Simulation summary

At the r2SCAN with a full core hole level, a hydroxyl's O at interstitial H (charge +1) in non-crystalline In–Ga–Zn oxide with [In]:[Ga]:[Zn] = 2:3:1 (remark: such values missed their lab check; a learned potential made the glass; some sites aren't minima in HSE06; some sites include a lasting rearrangement of the glass) shows a shift of the O K-edge absorption onset relative to the same atom without the defect, mean over the 4 sites bonded to 2 Ga of 1.72 eV, a mean shift of the O K-edge absorption onset for the 3 sites coordinated by 2 In and 1 Zn, relative to the same atom in the defect-free structure of 2.00 eV, a shift of the O K-edge absorption onset relative to the same atom without the defect, mean over the 6 sites bonded to 3 In of 2.17 eV, a mean shift of the O K-edge absorption onset for the 9 sites coordinated by 1 In and 1 Ga, relative to the same atom in the defect-free structure of 1.91 eV, a mean shift of the O K-edge absorption onset for the 3 sites coordinated by 1 In and 2 Ga, relative to the same atom in the defect-free structure of 2.12 eV and an averaged shift in the absorption threshold energy of the O K edge relative to the same atom without the defect, 4 sites bonded to 1 In, 1 Ga and 1 Zn of 1.89 eV. According to LAK with a full core hole on r2SCAN geometries, an O atom (of a hydroxyl; neighbours Ga at 1.89 Å (which has 4 O), Ga at 2.15 Å (5 O); H at 0.999 Å; 1.0 Å from the defect) at interstitial H (charge +1; as a hydroxyl; nearest metals Ga at 2.4 Å, Zn at 2.6 Å, Zn at 2.6 Å, Ga at 2.6 Å and Zn at 2.7 Å) in a-Ga-Zn-O (cation ratio Ga:Zn = 1:1) (remark: such values missed their lab check; a learned potential made the glass) has an oxygen K-edge absorption threshold shift ΔE relative to the same atom in the absence of the defect of 1.59 eV and a shift of the intensity-weighted mean energy of the O K-edge absorption vs. the same atom with the defect absent of 1.10 eV.